Relaxed structures from a DFT study of Ca on La's site next to interstitial H in LaAlO3 (R-3c)

They can include metastable forms, forms that only their symmetry keeps from distorting, and reference structures, such as a clean host or a free molecule. Many lattices were held, and may come from another functional. Learned potentials proposed many of the starting structures, and made any amorphous part.

A supercell with the defect (16 Al, 1 Ca, 1 H, 15 La and 48 O atoms), relaxed in r2SCAN:
81
Lattice="0 -6.1994 8.7408 -5.3688 3.0997 8.7408 -5.3688 -3.0997 -8.7408" pbc="T T T"
Ca -5.565 -3.056 -5.228
Al -5.363 -6.18 -4.387
Al -2.735 -1.57 -4.403
Al -8.056 -1.547 -4.365
O -5.232 -4.649 -3.276
O -4.144 -2.181 -3.297
O -6.833 -2.456 -3.225
Al -5.369 -3.099 -2.183
La -5.367 -6.189 -1.096
O -6.602 -4.013 -1.061
O -3.927 -3.736 -1.117
La -8.034 -1.548 -1.113
O -5.508 -1.549 -1.084
La -2.694 -1.548 -1.107
Al -8.049 -4.647 0.004
Al -2.684 -4.641 -0.01
Al -5.372 0 0.007
O -4.118 -5.312 1.049
O -1.487 -0.644 1.001
O -5.217 -7.774 1.103
O -6.808 -5.582 1.11
O -7.88 -3.095 1.096
La -5.332 -3.119 1.092
O -2.564 -3.108 1.105
O -9.535 -0.915 1.125
O -4.147 -0.915 1.141
O -6.842 -0.629 1.07
H -9.402 -0.299 1.884
Al -5.364 -6.236 2.194
Al -7.964 -1.627 2.233
Al -2.657 -1.536 2.19
O -5.509 -4.622 3.248
O -1.206 -2.17 3.226
O -8.354 -0.007 3.182
O -6.617 -7.089 3.331
O -3.917 -6.774 3.27
La -8.039 -4.69 3.284
La -2.694 -4.639 3.295
O -9.238 -2.533 3.295
O -3.901 -2.449 3.331
O -6.567 -2.145 3.284
La -5.332 0.016 3.281
O -2.809 0.01 3.279
Al -5.361 -3.099 4.38
O -6.822 -3.745 5.421
O -1.46 -3.73 5.418
La -8.087 -1.553 5.45
O -6.833 0.595 5.437
O -4.141 0.905 5.428
O -7.933 -6.205 5.476
La -5.367 -6.21 5.452
O -2.531 -6.216 5.473
O -9.515 -4.015 5.504
O -4.137 -4.036 5.487
O -5.21 -1.571 5.5
La -2.681 -1.556 5.468
Al -8.058 -4.65 6.556
Al -2.69 -4.649 6.553
Al -5.37 -0.002 6.558
O -6.606 -5.283 7.621
O -1.239 -5.255 7.603
O -8.177 -3.089 7.636
La -5.361 -3.096 7.637
O -2.837 -3.089 7.636
O -3.919 -0.617 7.639
O -5.5 1.566 7.641
O -9.289 -5.563 7.696
O -3.917 -5.564 7.685
O -6.611 -0.888 7.682
Al -0.058 -6.163 8.713
La -2.665 -4.663 9.847
La -8.022 -4.577 9.82
O -5.231 -4.643 9.829
O -6.793 -2.437 9.849
O -4.122 -2.18 9.818
La -5.412 -0.036 9.866
Al -5.365 -3.104 10.926
O -6.63 -4.037 12.018
O -3.939 -3.75 11.998
O -5.52 -1.563 12.023
La -5.38 -3.095 14.194

A supercell with the defect (16 Al, 1 Ca, 1 H, 15 La and 48 O atoms), relaxed in HSE06:
81
Lattice="0 -6.1994 8.7408 -5.3688 3.0997 8.7408 -5.3688 -3.0997 -8.7408" pbc="T T T"
Ca -5.558 -3.052 -5.22
Al -5.364 -6.18 -4.388
Al -2.735 -1.573 -4.405
O -5.205 -4.658 -3.262
O -4.156 -2.163 -3.298
O -6.848 -2.485 -3.225
Al -5.368 -3.099 -2.18
La -5.364 -6.187 -1.097
O -6.586 -4.03 -1.054
O -3.912 -3.706 -1.11
La -8.032 -1.544 -1.113
O -5.537 -1.541 -1.093
La -2.693 -1.546 -1.11
Al -8.048 -4.645 0.005
Al -2.683 -4.642 -0.01
Al -5.371 0 0.008
O -4.132 -5.299 1.043
O -1.508 -0.629 0.984
O -5.191 -7.781 1.107
O -6.824 -5.614 1.105
O -7.843 -3.103 1.112
La -5.328 -3.122 1.092
O -2.538 -3.119 1.117
O -9.55 -0.947 1.107
O -4.163 -0.947 1.138
O -6.858 -0.611 1.066
H -9.417 -0.328 1.857
Al -5.365 -6.237 2.193
Al -7.955 -1.627 2.238
Al -2.655 -1.536 2.189
O -5.534 -4.612 3.236
O -1.19 -2.141 3.228
O -8.387 -0.004 3.166
O -6.605 -7.098 3.338
O -3.906 -6.748 3.275
La -8.036 -4.692 3.282
La -2.694 -4.637 3.297
O -9.222 -2.55 3.3
O -3.884 -2.463 3.34
O -6.552 -2.11 3.295
La -5.326 0.022 3.28
O -2.833 0.02 3.266
Al -8.055 -7.745 4.376
Al -5.359 -3.098 4.381
O -6.836 -3.728 5.416
O -1.476 -3.713 5.41
O -6.848 0.561 5.427
O -4.156 0.921 5.419
O -7.904 -6.211 5.487
La -5.368 -6.211 5.454
O -2.502 -6.224 5.481
O -4.151 -4.069 5.48
O -9.529 -4.045 5.497
La -8.087 -1.558 5.451
O -5.177 -1.58 5.516
La -2.68 -1.557 5.471
Al -8.059 -4.65 6.555
Al -2.69 -4.649 6.551
Al -5.37 -0.001 6.558
O -6.593 -5.252 7.628
O -1.226 -5.22 7.605
O -8.206 -3.082 7.625
La -5.362 -3.095 7.637
O -2.869 -3.078 7.623
O -3.902 -0.578 7.649
O -5.535 1.577 7.619
O -9.277 -5.579 7.697
O -3.902 -5.581 7.69
O -6.595 -0.905 7.689
Al -0.062 -6.161 8.706
O -5.198 -4.651 9.84
La -2.666 -4.665 9.845
La -8.027 -4.583 9.822
O -6.805 -2.469 9.841
O -4.137 -2.16 9.813
La -5.417 -0.043 9.869
Al -5.366 -3.105 10.925
O -6.619 -4.057 12.019
O -3.928 -3.72 12.004
O -5.55 -1.556 12.011
La -5.38 -3.095 14.193

A supercell with the defect (16 Al, 1 Ca, 1 H, 15 La and 48 O atoms), relaxed in PBEsol:
81
Lattice="0 -6.1994 8.7408 -5.3688 3.0997 8.7408 -5.3688 -3.0997 -8.7408" pbc="T T T"
Ca -5.553 -3.007 -5.241
Al -5.363 -6.175 -4.389
Al -2.735 -1.574 -4.404
O -4.162 -2.213 -3.341
O -5.22 -4.702 -3.199
O -6.85 -2.514 -3.247
Al -5.368 -3.097 -2.185
O -5.517 -1.492 -1.16
La -5.359 -6.177 -1.11
O -3.915 -3.674 -1.083
La -8.034 -1.533 -1.106
La -2.693 -1.544 -1.124
O -6.58 -3.976 -1.012
Al -8.048 -4.646 0.004
Al -2.684 -4.643 -0.009
Al -5.371 -0.001 0.009
O -1.518 -0.719 0.911
O -4.137 -5.39 0.981
O -6.863 -0.668 1.018
O -6.822 -5.658 1.079
La -5.33 -3.131 1.084
O -9.545 -0.993 1.087
O -4.166 -0.983 1.12
O -5.237 -7.875 1.234
O -7.853 -3.161 1.181
O -2.579 -3.184 1.208
H -9.416 -0.325 1.833
Al -5.365 -6.239 2.194
Al -7.957 -1.63 2.238
Al -2.653 -1.538 2.19
O -8.378 0.037 3.1
O -5.492 -4.554 3.15
O -1.174 -2.094 3.242
O -2.793 0.083 3.179
O -3.907 -6.716 3.301
La -8.031 -4.686 3.276
La -2.699 -4.629 3.303
O -6.544 -2.071 3.318
La -5.317 0.028 3.271
O -6.606 -7.008 3.406
O -9.204 -2.512 3.352
O -3.872 -2.386 3.407
Al -8.059 -7.743 4.379
Al -5.359 -3.098 4.381
O -6.844 -3.808 5.35
O -1.484 -3.758 5.366
La -8.082 -1.569 5.447
O -6.849 0.529 5.405
O -4.158 0.837 5.358
O -2.516 -6.266 5.545
La -5.375 -6.216 5.467
O -9.539 -4.08 5.484
O -4.156 -4.105 5.459
La -2.682 -1.556 5.474
O -7.953 -6.268 5.575
O -5.22 -1.639 5.602
Al -8.06 -4.648 6.558
Al -2.69 -4.645 6.552
Al -5.369 0.002 6.557
O -8.161 -3.021 7.541
O -5.49 1.645 7.524
O -6.587 -5.217 7.647
O -1.223 -5.175 7.635
La -5.361 -3.087 7.647
O -2.853 -3.027 7.555
O -3.892 -5.526 7.737
O -3.902 -0.539 7.675
O -9.268 -5.49 7.777
O -6.593 -0.815 7.754
Al -0.06 -6.164 8.709
La -2.664 -4.678 9.837
La -8.034 -4.588 9.828
O -6.803 -2.501 9.815
O -4.141 -2.217 9.77
O -5.217 -4.699 9.905
La -5.426 -0.052 9.879
Al -5.367 -3.106 10.926
O -3.932 -3.685 12.032
O -5.537 -1.511 11.95
O -6.618 -4.008 12.06
La -5.382 -3.104 14.185

A supercell with the defect (16 Al, 1 Ca, 1 H, 15 La and 48 O atoms), relaxed in RPBE:
81
Lattice="0 -6.1994 8.7408 -5.3688 3.0997 8.7408 -5.3688 -3.0997 -8.7408" pbc="T T T"
Ca -5.541 -3.014 -5.254
Al -5.364 -6.173 -4.389
Al -2.732 -1.574 -4.401
O -6.842 -2.504 -3.25
O -4.153 -2.225 -3.34
O -5.231 -4.7 -3.201
Al -5.368 -3.096 -2.186
O -5.506 -1.492 -1.159
La -5.36 -6.175 -1.109
O -3.923 -3.684 -1.082
La -8.033 -1.536 -1.11
La -2.695 -1.546 -1.12
O -6.59 -3.964 -1.013
Al -8.049 -4.647 0.004
Al -2.685 -4.644 -0.009
Al -5.371 -0.001 0.009
O -1.506 -0.727 0.92
O -4.13 -5.4 0.986
O -6.858 -0.678 1.019
O -6.812 -5.652 1.074
La -5.334 -3.127 1.087
O -9.541 -0.992 1.085
O -4.16 -0.976 1.118
O -5.242 -7.884 1.245
O -7.869 -3.161 1.183
O -2.589 -3.183 1.206
H -9.436 -0.319 1.807
Al -5.365 -6.241 2.195
Al -7.961 -1.625 2.24
Al -2.654 -1.538 2.191
O -8.353 0.039 3.111
O -5.486 -4.557 3.152
O -1.18 -2.1 3.244
O -2.785 0.081 3.181
O -3.914 -6.727 3.306
La -8.035 -4.682 3.278
La -2.699 -4.632 3.302
O -6.55 -2.082 3.317
La -5.324 0.025 3.273
O -6.612 -7.004 3.401
O -9.217 -2.493 3.351
O -3.879 -2.38 3.404
Al -8.057 -7.744 4.378
Al -5.359 -3.099 4.382
O -6.838 -3.815 5.353
O -1.477 -3.767 5.368
La -8.081 -1.562 5.448
O -6.839 0.54 5.406
O -4.149 0.829 5.363
O -2.524 -6.266 5.547
La -5.374 -6.216 5.465
O -9.532 -4.072 5.482
O -4.151 -4.098 5.458
La -2.679 -1.553 5.47
O -7.962 -6.267 5.574
O -5.229 -1.637 5.6
Al -8.06 -4.648 6.559
Al -2.69 -4.644 6.552
Al -5.37 0.002 6.558
O -8.152 -3.021 7.543
O -5.482 1.645 7.527
O -6.593 -5.225 7.648
O -1.228 -5.18 7.639
La -5.361 -3.09 7.645
O -2.844 -3.026 7.554
O -3.899 -5.516 7.738
O -6.602 -0.807 7.75
O -3.912 -0.547 7.68
O -9.274 -5.482 7.777
Al -0.063 -6.163 8.706
La -2.664 -4.676 9.842
La -8.03 -4.587 9.83
O -6.796 -2.491 9.815
O -4.132 -2.23 9.772
O -5.229 -4.7 9.907
La -5.425 -0.053 9.876
Al -5.366 -3.106 10.927
O -3.936 -3.692 12.034
O -5.524 -1.51 11.951
O -6.623 -3.994 12.062
La -5.381 -3.102 14.186
